First-principles data

| Compound | Space group | Case | Functional | Remark | Result |
|---|---|---|---|---|---|
| dried a-SiO<sub>2</sub> with strained, exposed Si atoms and 1.4 free OH groups per nm² | - | C atom (bonded to 2 H, C and S) of intact adsorbed EtSH, θ = 0.69 nm⁻² | PBEsol ΔSCF on r2SCAN+rVV10 geometries | its lab check passed, but had no case like this; one small patch, and a learned potential made the glass; the surface is metastable, as it has a lower form; at best metastable, as a reacted form is lower | C 1s XPS peak position on a binding-energy scale zeroed at the adsorbate-free surface's vacuum level and calibrated with one measured line 292.28 eV |
| thermal ALD of RhSi on Si-terminated MnP-type RhSi(011) (axes b < a < c) from RhH(PF3)4, then Si3H8 | - | doses: 10 Pa for 2 s then 100 Pa for 10 s, with 5 s purges | a mean-field microkinetic model on rev-vdW-DF2 (worse than guessing on published processes) | this model missed its lab check; growth from the precursor alone may be false; no growth of RhSi; that may be false, as this functional puts deposition too far uphill | net growth per cycle (GPC) of Rh at 100 °C 0.00 atoms/nm²; net growth per cycle (GPC) of Si at 100 °C 0.00 atoms/nm² |
| aqueous conversion of [MoO2(C6H6O7)(OH)]⁻ (distorted octahedral, singlet, ligand bound by 1 alcohol O and 2 carboxyl O, protonated at carboxyl O ×2) to [MoO2(C6H6O7)(OH)]⁻ (trigonal bipyramidal, singlet, ligand bound by 1 alcohol O and 1 carboxyl O, protonated at carboxyl O ×2) | - | ligand, in any protonation state: citrate | r2SCAN-D4/SMD//B3LYP-D4 with no outer waters | not checked against measurements | standard ΔG at 25 °C 17.2 kJ/mol |
| the bcc Mo(110) / Al2Mo-terminated R-3c Al5Mo(0001) junction | - | listed from the bottom up, matched at 15:5 surface cells, strained by up to 2.7%, close-packed rows parallel | RPBE | the same calculation in r2SCAN missed its lab check; an idealized interface | work of adhesion between lower Mo and upper Al<sub>5</sub>Mo 3.76 J/m2 |
| vacant O site in amorphous In–Ga oxide (In:Ga = 1:5) | - | structure 1, 180 atoms per cell, E<sub>F</sub> = E<sub>C</sub>, μ = ½E(O<sub>2</sub>) | HISS | a learned potential made the glass; not checked against measurements | E<sub>form</sub>,min + E<sub>mig</sub> (long-range), charge +2 5.60 eV |
| Si<sub>0.5</sub>Ge<sub>0.5</sub>(100)-(2×1), with one Cl on each dimer atom, after replacing 3.3 Cl per nm² by F | - | 1.23 nm² supercell | r2SCAN+rVV10 | from a provisional projection; one random arrangement of the alloy | mean F-Si ICOHP for added F bonded to 1 Si -8.32 eV; ICOBI_avg (F–Si) for added F with 1 F–Si bonds 0.69 |
| monoclinic HfO2 | P21/c | vacancy of O, charge -2, spin 1, on the O site with 4 Hf at a mean 2.20 Å, about C1 symmetry, nucleus: Hf with 7 O at 2.06 to 2.24 Å, 3.42 Å from the atom with the most spin | PBEsol on HSE06 geometries | the ground state is unsure | N↑ − N↓ in the atom's Voronoi cell 0.028 electrons |
| amorphous HfO<sub>2</sub> capacitor with TaN(001) electrodes and 4.8 excess O atoms per nm² | - | added O atom (bonded to 1 Ta at 1.99 Å and 2 Hf at 2.03 to 2.17 Å; 2.2 Å into the amorphous HfO2 from the electrode's outer plane) at interstitial O (2.2 Å into the amorphous HfO2 from the electrode's outer plane) in a stack | DFT (r2SCAN) | one small model of the interface; the stack has a lower, rebuilt form | q<sub>Bader</sub>(O) in the ground state -1.25 e; number of extra electrons on the core-ionised atom in bands within approximately 1 eV of the Fermi level 0.00 |